DFT results

DFT (PBEsol) run on BaSrZn2 in P4/mmm finished: volume = 30 Å³ per atom
Stillinger-Weber (force field) run on ordered CdS0.75Te0.25 in Cm finished: lowest optical-branch frequency at the BZ center (negative for an imaginary mode) = 74.40 1/cm
r2SCAN meta-GGA run on ordered Nb2CSi0.5Sn0.5 in P-6m2 finished: volume = 15 Å³ per atom
DFT (PBEsol) run on Sr2MnSnO6 in I4/m (remark: doubtful: the cell is unstable against strain in DFT) finished: elastic tensor component C11 = 285.1 GPa, elastic tensor component C12 = 102.4 GPa, elastic tensor component C13 = 111.7 GPa, elastic tensor component C33 = 302.8 GPa, elastic tensor component C44 = -157.2 GPa
r²SCAN+rVV10 run on CrBiO4 in C2/c finished: density of electronic states g(E) within roughly 0.4 eV on either side of the Fermi level = 0.252 states/eV per atom, spin polarisation near the Fermi level = 99.86 %, maximum local spin moment = 0.871 μ_B
HSE06 hybrid DFT run on TaPt2Ag in I4/mmm (remark: without LO-TO splitting) finished: highest optical phonon frequency at Γ = 191 1/cm
r2SCAN meta-GGA run on PtHgF6 in R-3 finished: static dielectric constant ε_0 = 6
TASK run on SrAsH in P21/m, +1.6% biaxial strain in the (010) plane, other dimensions held finished: calculated VBM–CBM gap = 1.7 eV